| crystal | system | method | remark | boron-11 quadrupole coupling constant (QCC) [MHz] | integrated spin magnetization in the atom's Voronoi volume [electrons] |
|---|---|---|---|---|---|
| cubic boron nitride | B$_{\mathrm{N}}$, charge 0, spin 1, about Cs symmetry, nucleus: B with 3 N at 1.53 to 1.57 Å and 1 B at 1.66 Å, 1.66 Å from the atom with the most spin | r2SCAN on HSE06 geometries | the ground state is unsure | -1.06 | 0.136 |